Simulation summary

Compound & Space group & Functional & Volume per atom [Å³/atom] \\
\hline
Co$_{12}$Nd$_2$P$_7$ & No. 174 & r²SCAN & 12.2 \\